DFT results

Crystal  Space group  Theory  Remark  Hole effective mass (harmonic mean over directions) [m_e]
F6LaRb3  No. 12  DFT-PBEsol  doubtful  3.906
MgGa4P4S  R3m  DFT-PBEsol  -  0.261